- InGa<sub>2</sub>AlO<sub>6</sub> in R3, rhombohedral: PBEsol+D3(BJ) (remark: doubtful: it includes the strain energy of another functional's geometry) energy of mixing from Ga3AlO6 and In3AlO6 in the R3 structure 14.33 meV/atom